{"compound": "Sr2AuP", "space_group": "R3m", "method": "DFT-PBEsol", "remark": "doubtful", "hole effective mass (harmonic mean over directions) [m0]": 1.597}
{"compound": "Cs3RbPd2Te4", "space_group": "C2", "method": "DFT (LDA)", "volume per atom [Å³ per atom]": 35}
{"compound": "Nb4AlSiC2", "space_group": "P-6m2, No. 187", "method": "DFT-PBEsol", "frequency of the lowest Γ-point optical mode (negative values denote imaginary frequencies) [1/cm]": 96.30, "phonon-limited basal-plane resistivity at room temperature [μΩ-cm]": 10.75, "c-axis resistivity due to electron-phonon scattering at room temperature [μΩ-cm]": 92.04, "λ": 0.241, "mean free path of electrons at room temperature [nm]": 12.48}
{"compound": "HfZr3Ag2", "space_group": "P4mm", "method": "DFT-PBEsol", "volume per atom [Å³ per atom]": 20}